First-principles data

r2SCAN+rVV10 run on freestanding (010)-oriented antipolar Pbca Hf0.5Zr0.5O2 thin film with a thickness of 4 cation layers, indices in the a, b, c = 10.0, 5.2, 5.1 Å setting, Hf/Zr alternating plane by plane, adsorbate-free (remark: not checked against measurements) finished: surface energy (mean of both faces) = 2.05 J/m², energy relative to the bulk monoclinic (P21/c) phase = 832.7 meV per cation, energy of the crystal that it was cut from relative to the bulk monoclinic (P21/c) phase = 21.6 meV per cation, magnitude of the difference between its faces' vacuum levels = 0.01 eV
HSE06 on r2SCAN+rVV10 geometries run on substrate-free HfO2 film with a thickness of 4 cation layers, cut parallel to the (010) plane of the polar Pca21 crystal, bulk P along [001], H2O surface density of 2 per 26 Å² on each of the two faces (remark: the same calculation in r2SCAN+rVV10 missed its lab check) finished: surface energy (mean of both faces, relative to the crystal and free H2O at 0 K) = -0.07 J/m², energy change from the bare film (per H2O taken up, negative if favorable) = -1.632 eV
HSE06 on r2SCAN+rVV10 geometries run on free-standing (100) slab of cubic (Fm-3m) ZrO2 with 6 cation layers, pristine surface, fixed symmetry (remark: not checked against measurements; keeps its phase only while its symmetry is held) finished: surface energy (mean of both faces) = 2.27 J/m², energy relative to the bulk monoclinic (P21/c) phase = 780.6 meV per cation, magnitude of the difference between its faces' vacuum levels = 0.00 eV